First-principles data

| Compound | Case | Functional | Remark | Segregation energy relative to the equivalent site in bulk CuAl$_2$ (negative if bound), most stable site [eV] |
|---|---|---|---|---|
| Al on the Cu site at the (112)[1$\bar{1}$0] symmetric tilt grain boundary of θ-CuAl$_2$ | 1.21 solute atoms/nm² | DFT (PBEsol) | not checked against measurements; may include another fault beside the boundary; a lower structure may exist | -0.20 |